DFT results

r²SCAN predicts that CuCrZrS4 in P2/m has a separation of the two highest valence bands in the VBM spin channel of 0.12 eV.

r2SCAN+U shifted to the HSE06 gap predicts that BaTiF5 in C2/c has a RI at 589 nm (along c) of 1.45, a RI at 589 nm (along b) of 1.45 and a RI (589 nm, ⊥ bc plane) of 1.49.

HSE06 gives RbMgAlF6 in Imma a theoretical energy band gap of 8.90 eV.

r²SCAN gives Cr6RhIr5 in Immm a shortest Cr–Ir distance of 2.66 Å and a shortest Cr–Rh distance of 2.66 Å.

r2SCAN+rVV10 shifted to the HSE06 gap gives BaCaAg2Sb2 in P-3m1 a theoretical energy difference ΔE (absorption onset minus band gap) of 0.81 eV, an E_onset (direct absorption, α = 10/μm) of 1.76 eV, a linear absorption coefficient (direct transitions, 589 nm) of 26 per μm and a maximum theoretical PV efficiency for a 0.5-micrometer-thick absorber (direct absorption only) of 3.5 %.

r2SCAN+rVV10 gives C8H4IO3Re in P2_12_12_1 a modulus of the iodine nuclear quadrupole coupling e²Qq/h of 2093 MHz and a highest I NQR frequency of 628 MHz.

r²SCAN predicts that VZn8 in I4/mmm has a volume of 14.1 A^3/atom.

r²SCAN predicts that Co2RhIr2 in P-3m1 has a volume of 12.9 A^3/atom.

r²SCAN predicts that ErCoGa5 in P4/mmm has a shortest Co–Ga distance of 2.44 Å and a shortest Er–Ga distance of 2.94 Å.

r²SCAN gives β-MoB in Cmcm a CIE 1976 lightness of 80, an a* of 2, a CIELAB b* of 4 and a chroma C* of 5.

r2SCAN+U gives CrP4O11 in P2_1/c a magnetisation μ0M of 0.22 T.

r²SCAN predicts that Sc6Ni2In in Immm has an average QTAIM charge of Sc of 1.15 e, an average QTAIM charge of Ni of -2.25 e and an average QTAIM charge of In of -2.37 e.

r²SCAN gives LaNiZn4 in P-6m2 an average QTAIM charge of La of 1.37 e, an average QTAIM charge of Ni of -0.52 e and an average QTAIM charge of Zn of -0.21 e.

r²SCAN gives La3Zn in Immm an Im ε_inter at ħω = 0.5 eV of 78, an Im ε_inter at ħω = 0.75 eV of 49, an Im ε_inter at ħω = 1 eV of 36, an Im ε_inter at ħω = 1.25 eV of 34, an Im ε_inter at ħω = 1.5 eV of 37 and an Im ε_inter at ħω = 2 eV of 24.

r²SCAN predicts that YPt3Cu2 in P6/mmm has an average Bader volume per Y atom of 15.5 Å3, an average Bader volume per Pt atom of 20.3 Å3 and an average Bader volume per Cu atom of 12.0 Å3.

r²SCAN gives Fe2HfIn in Pmma an electronic DOS at the Fermi energy of 0.53 per eV per atom.